TM predicts that V2WSi2 (space group P4/mbm) has a DOS within ~0.2 eV of E_F of 0.769 states/eV per atom.
PBEsol gives a Ni_Co^{0} center (site 3 of 4) in NiCo7Fe8 (space group No. 139) (32-atom cell) a DOS within ~0.4 eV of E_F of 0.958 states/eV per atom, a spin polarization ratio near the Fermi energy of -66.45 %, a total spin magnetic moment of the cell of 67.94 μ_B and a largest local spin magnetic moment μ_spin of 2.744 μ_B.
HSE06 gives ThNa2F6 (space group No. 150) a calculated minimum direct band gap of 9.104 eV.
PBEsol gives a B_i^{0} center in ZnCa3 (space group No. 63) (24-atom cell) a DOS within ~0.4 eV of E_F of 1.018 states/eV per atom.
HISS predicts that a neutral In-on-Ba antisite (site 1 of 3) in Ba4In2O (space group P21/m) (28-atom cell) has a DOS within ~0.4 eV of E_F of 0.570 states/eV per atom.
HSEsol predicts that Ga4V2Hf (1 0 1) (space group No. 139) (8.0 Å film) has a WF of 4.68 eV.
LDA gives a V_Sc^{0} center in Ag3Sc2 (space group No. 139) (25-atom cell, Sc-rich) (remark: doubtful: it includes the strain energy of another functional's geometry) a defect formation energy of 2.88 eV.
r2SCAN predicts that Bi4SeTe5 (space group No. 44) has a cell volume per atom of 33.2 Å^3/atom.
HSE12 predicts that the (100) surface of CuIn2PSe2 (space group I-4m2) (8.2 Å film) has a valence band maximum below the vacuum level of 5.39 eV.
GFN1-xTB (tight binding) predicts that a Sb_Sn center in Pt2SnTiSe8 (space group No. 156) (1 in 4) (remark: doubtful: it relaxed to a cell whose proportions differ from the given one's by over 8%) has a DOS within ~0.4 eV of E_F of 0.798 states/eV per atom.
r2SCAN predicts that SnGe4 (space group No. 12) has an a-axis length of 7.148 angstrom, a cell length b of 4.127 angstrom and a c-axis lattice parameter of 17.30 angstrom.
r2SCAN gives SnMgSr (1 0 0) (space group No. 62) (4.0 Å film) a specific surface energy of 0.87 J/m^2.
optPBE-vdW predicts that Cu2ScYO4 (11-20) (space group No. 164) (5.0 Å film) has a valence band maximum below the vacuum level of 4.11 eV.
HSE06@PBE gives hexagonal lanthanum oxysulfide (11-20) (6.0 Å film) a calculated minimum direct band gap of 3.478 eV.
SCAN+rVV10 predicts that a Ga_Sn center in SnAg2MgTe4 (space group No. 82) (1 in 5) (remark: doubtful: it includes the strain energy of another functional's geometry) has a substitution energy E_sub of -0.14 eV.
PBEsol predicts that AlWBa2O6 (space group No. 139) has a DOS within ~0.4 eV of E_F of 0.431 states/eV per atom.